Simulation summary

According to r2SCAN meta-GGA, H interstitial (H_i) near the interface, nitrided SiO2 on 4H-SiC polar faces (1.0 Å into the 4H-SiC from interface 1, the Si face, (0001), of 4H-SiC against nitrided SiO2, bonded to 1 C + 1 Si at charge +1, bonded to 2 Si at charge -1) (remark: one site in one model; a metastable level in HSE06; its depth differs with its charge; the same calculation in HSE06 missed its lab check) has a (0/-1) charge transition level above the VBM of 4H-SiC of 1.38 eV.